DFT results

We ran PBEsol on rescaled r²SCAN geometries on a freestanding 1.85 nm (010) film of TiSi2 (Fddd) (with a the shortest axis and c the longest, 27 atomic layers, both faces Si-terminated and cut 0.72 Å above the next Ti layer, 300 K, current along [10-1]) (remark: not checked against measurements) and found that its width-normalised Sharvin conductance GSh/W is 10.5 G₀/nm, its area-specific ballistic conductance G_bal/A is 0.441 ×10¹⁵ S/m², its bulk-normalized ballistic conductance per area is 0.754 and its conductivity normalised by its bulk value at the same constant τ is 0.506.
We ran LAK on r²SCAN geometries on a Ga atom (bonded to 4 O; 3.85 Å from the defect) at an O vacancy (charge 0; the missing O was bonded to 3 Ga; nearest metals Ga at 1.3 Å, Ga at 1.8 Å, Ga at 1.9 Å, Ga at 3.2 Å and Ga at 3.4 Å) in amorphous Ga2O3 (remark: such values missed their lab check; a learned potential made the glass; includes a lasting rearrangement of the glass; the sign means little, as η is near 1) and found that its ⁷¹Ga quadrupole coupling C_Q (eQV_zz/h) is -21.9 MHz.
When B_{Si}-Cr_{i} in Si-I (charge 0, spin 5/2, about C3v symmetry) is calculated with DD-PBE0 on HSE06 geometries, the integrated spin density summed over all B sites is 0.08 electrons, the integrated spin density summed over all Cr sites is 3.54 electrons and the integrated spin density summed over all Si sites is 1.38 electrons.
When amorphous HfO2 with 5.0 S-for-O substitutions per nm² on its originally clean surface (1.20 nm² cell) is calculated with r²SCAN+rVV10 (remark: a rebuilt layer, which a real surface needn't reach; from a provisional projection; one patch of a glass that a learned potential made), the pre-modification mean ICOHP of the back bonds to O that survive, at surface Hf that becomes bonded to 1 added S is -4.58 eV and the final-state average ICOHP of the unbroken back bonds to O of surface Hf atoms having 1 added S neighbours is -4.60 eV.
We ran rev-vdW-DF2 on the reaction acac* + H2O* → Hacac* + OH* on Ir(211) (Hacac: acetylacetone (enol), acac: acetylacetonate) (remark: this method missed its lab check) and found that its transition-state energy relative to the separately adsorbed reactants is 0.28 eV.
When Ta on Al's site in ScAl7N8 (Cm) (an ordered alloy, on the 2a site with 4 N neighbours at a mean 1.91 Å) is calculated with r2SCAN, the shortest Ta–N separation, defect charge +1 is 2.00 angstrom, the displacement of Ta from the lattice site in charge state +1 is 0.22 angstrom, the shortest Ta–N separation, defect charge -2 is 1.95 angstrom and the displacement of Ta from the lattice site in charge state -2 is 0.37 angstrom.
When Sn_Cu in a-Cu50Ta50 (mean over sites) is calculated with PBEsol on r²SCAN geometries (remark: not checked against measurements; a learned potential made the glass; only 1 site gave a value; sites were chosen for an easy hop of the host's atom), the impurity–vacancy binding energy with a neighboring V_Cu (positive values mean attraction) is 0.04 eV and the migration energy for exchange with a neighbouring Cu vacancy is 0.97 eV.
When hydrogen interstitial (H_i) in low-density amorphous InGaZnO4, density 4.75 g/cc is calculated with r2SCAN (remark: a learned potential made the glass; probably too shallow; only 16 of 32 sites gave a value; leaves out levels buried in the valence band), the σ of the occupied KS level of H over sites, charge -1 is 0.14 eV.
When the reaction Ga (adatom) + Si (top layer) → Ga (top layer) + Si (adatom) (incorporation of an adatom) on unpassivated, adsorbate-free Si(001) surface, 2×1 (2.36 nm² cell) is calculated with r²SCAN+rVV10 (remark: not checked against measurements), the E_incorp (negative if energetically favourable) is 0.05 eV.
When the reaction Mo((CH3)3CN)2(N(CH3)2)2* → Mo((CH3)3CN)2(CH3NCH2)(N(CH3)2)* + H* on Mo(321) is calculated with harmonic transition-state theory on optB88-vdW//rev-vdW-DF2 (remark: the same calculation in rev-vdW-DF2 missed its lab check on barriers; only an estimate, as no saddle converged; further bonds break past the saddle), the log10 of the forward rate coefficient in s⁻¹ at 200 °C is 7.5, the log10 of the forward rate coefficient in s⁻¹ at 300 °C is 8.3, the log10 of the forward rate coefficient in s⁻¹ at 400 °C is 8.9, the base-10 logarithm of the per-site reverse rate constant in s⁻¹ at 300 °C and unit coverages is -3.7 and the base-10 logarithm of the reactive sticking coefficient at 300 °C is 0.0.
We ran LAK + Landauer transport on the asymmetric 27.8° grain boundary (2 -8 7)/(-10 4 1) (Σ13) in CsCl-type RhAl (remark: the same calculation in r2SCAN missed its lab check on pure metals' clean boundaries; a lower structure may exist; a form of nearly equal energy has another resistance) and found that its area-normalized resistance is 3.86 fΩ m², its mean electron reflection probability for incidence from the (2 -8 7) grain is 60.3 %, its mean electron reflection probability for incidence from the (-10 4 1) grain is 63.0 % and its Landauer G/A is 0.1598 ×10¹⁵ S/m².
When (cyclopentadienyl)tris(dimethylamido)hafnium adsorbed on a full inhibitor layer of hexanethiol (bound by HexSH → C6H13S* + ½ H2; 6.1 per nm²), less one molecule per cell, on clean Cu(111) surface (1.48 nm² cell) is calculated with r²SCAN+rVV10, the shortest intermolecular H···H contact (molecule to inhibitor) is 2.15 angstrom, the height of the precursor Hf atom above the topmost heavy atom of the undisturbed layer is 3.2 angstrom and the Bader net charge of the adsorbate is 0.01 e.